Calculated properties

Hf₃SnO₈ (Immm), neutral O vacancy defect (Vac(O)) (site 1 of 3), 24-atom supercell by r²SCAN → average outward movement of the atoms coordinating the defect site -0.040 Å, greatest distance moved by any host atom 0.655 Å
TiPdGe (P31m), neutral Pd-on-Ge antisite (next to 6 Pd and 3 Ti), 27-atom cell by GGA-PBEsol → average outward movement of the atoms coordinating the defect site 0.024 Å, greatest distance moved by any host atom 0.150 Å
W₂Mo₂Se₅Te₃ (P3m1), neutral Mo-on-W antisite (Mo(W)) (next to 6 Se), 36-atom supercell by rev-vdW-DF2 → average outward movement of the atoms coordinating the defect site 0.000 Å, greatest distance moved by any host atom 0.005 Å
Ti2Ag (I4/mmm), neutral Ti-on-Ag antisite, under +2% of biaxial strain in the (001) plane, 27-atom cell by GGA-PBEsol → average outward movement of the atoms coordinating the defect site -0.008 Å, greatest distance moved by any host atom 0.020 Å